Calculated properties

InAcLi2Se4 (space group P3_121) was studied in DD-RSH-CAM with spin-orbit coupling, where its calculated Eg equals 3.28 eV.
Within HSE06, Na2Sr4(O2)5 (space group C2/m) is found to have a calculated Eg of 4.56 eV.
lanthanum beryllate (space group C2/c) was studied in HSE06, where its calculated Eg equals 5.67 eV.
Cd2Os2Zr3 (space group I4/mmm) was studied in r2SCAN, where its calculated Eg equals 0.00 eV.
lead sesquioxide (space group P2_1/c) was studied in r2SCAN, where its calculated Eg equals 1.37 eV.
Within HSE06, Bi2Mg5Te2 (space group P-4m2) is found to have a calculated Eg of 1.55 eV.
ordered CsSr0.5Ca0.5I3 (space group P2_1/c) was studied in HSE06, where its calculated Eg equals 5.08 eV.
Within r²SCAN+rVV10, YIrO4 (space group P21/c) is found to have a calculated Eg of 0.15 eV.